{"compound": "Ti2VPd", "space_group": "Fm-3m", "method": "r²SCAN", "crystal density [g/cc]": 6.81, "energy above the lowest-energy combination of other phases [meV atom⁻¹]": 89, "cohesive energy [eV per atom]": 4.80, "total DOS at the Fermi energy [per eV per atom]": 0.90}
{"compound": "CrGeO₄", "space_group": "No. 65", "method": "r²SCAN+U", "magnetic moment per atom [μB per atom]": 0.33}
{"compound": "Sr₁₂Al₁₄O₃₃", "space_group": "No. 82", "method": "PBE0", "formation energy from the elements [eV per atom]": -3.13}
{"compound": "CsLa₂AgS₄", "space_group": "No. 63", "method": "r²SCAN+rVV10", "shear modulus [GPa]": 24, "elastic modulus [GPa]": 63}
{"compound": "Al₅Se₈", "space_group": "No. 216", "method": "r²SCAN", "formation energy from the elements [eV per atom]": -0.88}
{"compound": "TbSF", "space_group": "No. 129", "method": "r²SCAN", "incompressibility [GPa]": 117}
{"compound": "Sb2TeSe2", "space_group": "R3m", "method": "r²SCAN+rVV10", "crystal density [g/cc]": 6.03, "energy above the lowest-energy combination of other phases [meV atom⁻¹]": 10, "cohesive energy [eV per atom]": 2.91}
{"compound": "rutile MgF2", "space_group": "P42/mnm", "system": "(110) surface", "method": "r²SCAN", "surface energy σ [J/m²]": 0.78}
{"compound": "Ca₂VN₃", "space_group": "No. 15", "system": "temperature: 300, mass of: Ca, mass: 138.9", "method": "Boltzmann equation in the hybrid HSE06, with Ca's mass set to 138.9", "⟨κ_l⟩ (300 K, BTE, HSE06, one element assigned a different mass) [W/m·K]": 2.39, "largest eigenvalue of the κ_l tensor at room temperature (Peierls–Boltzmann equation, HSE06, mass of one species rescaled) [W/m·K]": 2.61, "phonon thermal conductivity κ_ph in the lowest-κ direction at room temperature, from the Boltzmann equation with the HSE06 hybrid functional and a modified mass for one element [W/m·K]": 2.20, "ratio of maximum to minimum directional lattice thermal conductivity at room temperature from the Boltzmann transport equation with HSE06 and a modified atomic mass for one element": 1.18, "average κ_L without isotope scattering at room temperature (HSE06 BTE, one element's mass modified) [W/m·K]": 2.41, "HSE06-BTE average phonon linewidth normalized by frequency at room temperature with mass substitution on one element [%]": 2.70}
{"compound": "Mn₃Fe", "space_group": "No. 71", "system": "double counting: fixed, bands: r2scan, kelvin: 600, wavelength: 5000", "method": "r²SCAN+DMFT at 600 K with a fixed double counting", "paramagnetic gap from the DMFT optics calculation [eV]": 0.0, "R(5000 nm) from DMFT [%]": 88, "DMFT absorption coefficient at 5000 nm [per μm]": 37.4, "optical spectral weight ratio SW_DMFT/SW_band (0.5 eV cutoff) [%]": 58, "α_sol (flat surface, DMFT) [%]": 28.9, "visible light transmittance of a 10 nm metal film (DMFT) [%]": 15}
{"compound": "CaAl₄O₇", "space_group": "No. 15", "method": "r²SCAN", "percentage of the positive CTE contribution offset by negative-Grüneisen modes at room temperature (r2SCAN) [%]": 31, "mean linear thermal expansion coefficient at room temperature within the full quasi-harmonic approximation (r2SCAN) [ppm/K]": 2.6, "mean linear CTE (300–1000 K) mismatch with 5 × 10⁻⁶/K (r2SCAN) [ppm/K]": 0.9, "measured": "linear thermal expansion coefficient 5 10⁻⁶/K (273 to 1123 K)"}
{"compound": "Ag2Ga2TeSe3", "space_group": "C2", "method": "ensemble Monte Carlo (on r²SCAN's valleys corrected by HSE06)", "electron v_avg from x = 0 to 50 nm under an applied field of 100 kV/cm [10⁷ cm/s]": 4.17, "v_drift (electrons, F = 100 kV/cm) [10⁷ cm/s]": 0.56}
{"compound": "Hf₃Se₂", "space_group": "No. 139", "method": "r²SCAN+rVV10", "magnetic moment per atom [μB per atom]": 0.00}
{"compound": "CuSn₂As₃", "space_group": "No. 9", "system": "(010) slab", "method": "r²SCAN+rVV10", "surface energy σ [J/m²]": 0.78}
{"compound": "Y₅SbSe₄", "space_group": "No. 71", "method": "Meep, on r²SCAN+rVV10", "polarization extinction ratio (PER) of the wire grid at 365 nm [dB]": 11.6, "transmittance of the wire-grid polariser at a wavelength of 365 nm [%]": 71}
{"compound": "Mg₄Se₃S", "space_group": "No. 160", "method": "r²SCAN", "ε_elec from r2SCAN": 4.13}
{"compound": "Ba₂Sn₃O₈", "space_group": "No. 12", "system": "start: r²SCAN", "method": "G0W0 from r²SCAN", "minimum direct G0W0 band gap (r2SCAN starting point) [eV]": 5.08, "G₀W₀/r²SCAN gap difference E_g(direct) − E_g(fundamental) [eV]": 0.57}
{"compound": "BiSc4Te3", "space_group": "R3m", "method": "r²SCAN+rVV10", "magnetic moment per atom [μB per atom]": 0.00}
{"compound": "NdBr2Cl", "space_group": "Pm", "method": "r²SCAN+rVV10", "remark": "4f moments left out", "magnetic moment per atom [μB per atom]": 0.00}
{"compound": "Li2CdSnS4", "space_group": "Pmn21", "method": "r²SCAN", "formation energy from the elements [eV per atom]": -1.02}
{"compound": "Sr₂Ag₅Cd₅", "space_group": "No. 65", "system": "(100) slab", "method": "r²SCAN", "surface energy σ [J/m²]": 0.77}
{"compound": "double perovskite Ba₂InTaO₆", "method": "r²SCAN", "max. principal κ_L (300 K, BTE, r2SCAN) [W/m·K]": 6.65}
{"compound": "LiSr₂Fe₂N₃", "space_group": "No. 15", "method": "r²SCAN", "ω_max(Γ) without LO-TO splitting [cm⁻¹]": 655, "IR intensity ratio I_max/ΣI [%]": 30, "IR intensity of the strongest mode [km/mol per formula unit]": 1367, "ΣI_IR/V (all modes) [km/mol per Å³]": 37.90, "position of the strongest IR band [cm⁻¹]": 607}
{"compound": "Ag₂MgGeS₄", "space_group": "No. 7", "system": "temperature: 300", "method": "Boltzmann equation in r²SCAN", "κ_l,avg (300 K, phonon BTE, r2SCAN) [W/m·K]": 0.60, "minimum principal component of κ_ph(300 K) from the BTE at the r²SCAN level [W/m·K]": 0.55, "r2SCAN Boltzmann-transport lattice thermal conductivity anisotropy (highest/lowest direction) at room temperature": 1.19, "average phonon linewidth-to-frequency ratio at room temperature from the Boltzmann transport equation with r2SCAN [%]": 5.17, "relative coherence contribution to the lattice thermal conductivity at room temperature (BTE, r2SCAN) [%]": 27.47}
{"compound": "Pd₈Se", "space_group": "No. 139", "method": "r²SCAN", "formation energy from the elements [eV per atom]": -0.02}
{"compound": "Ca₁₁Fe₂N₁₀", "space_group": "No. 8", "method": "r²SCAN", "incompressibility [GPa]": 59}
{"compound": "Dy2Ni12As7", "space_group": "P-6", "method": "r²SCAN", "remark": "4f moments left out", "magnetic moment per atom [μB per atom]": 0.00}
{"compound": "BaBi2O6", "space_group": "P-31m", "method": "r²SCAN, harmonic", "r2SCAN-calculated lowest optical vibrational frequency at Γ (minus sign for imaginary modes) [cm⁻¹]": 86, "highest zone-centre mode frequency from r²SCAN, neglecting LO–TO splitting [cm⁻¹]": 574, "ω_min at cell-doubling q-points (r2SCAN, negative if imaginary) [cm⁻¹]": 26, "wavenumber of the largest imaginary mode at the r²SCAN level (written as negative, 0 if absent) [cm⁻¹]": 0, "ω_max (r2SCAN) [cm⁻¹]": 585, "avg. phonon freq. (DFT, r2SCAN) [cm⁻¹]": 304}
{"compound": "Nd₅AlTe₄", "space_group": "No. 87", "method": "r²SCAN+rVV10", "formation energy from the elements [eV per atom]": -1.46}
{"compound": "CoSb₃ skutterudite", "system": "(100) slab, spin-paired calculation", "method": "r²SCAN+rVV10", "remark": "may be polar", "surface energy σ [J/m²]": 1.12}
{"compound": "Mg₂Pt₂Ga", "space_group": "No. 15", "system": "(111) slab", "method": "r²SCAN", "surface energy σ [J/m²]": 1.17}
{"compound": "MgHg₄Te₅", "space_group": "No. 82", "method": "HSE06", "computed minimum vertical gap between the valence and conduction bands [eV]": 0.58, "crystal density [g/cc]": 6.95, "energy above the lowest-energy combination of other phases [meV atom⁻¹]": 7}